At the r2SCAN on HSE06 geometries level, Co on La's site in hexagonal La2O3 (P-3m1) (charge +2, spin 3, about Cs symmetry, nucleus: La with 7 O at 2.32 to 2.69 Å, 5.98 Å from the atom with the most spin) (remark: a lower, rearranged state exists) shows a net spin on the atom (in its Voronoi cell) of 0.012 electrons.